the reaction CH2CHCCH2O* + O* → CHCHCCH2O* + OH* on Ru(10-11) / rev-vdW-DF2 (remark: this method missed its lab check) / activation barrier with respect to the separately adsorbed reactants 1.24 eV
reaction tmm* + O* → CH2C(CH)CH2* + OH* on Mo(111), tmm: trimethylenemethane / rev-vdW-DF2 (remark: this method missed its lab check) / activation barrier with respect to the separately adsorbed reactants 1.15 eV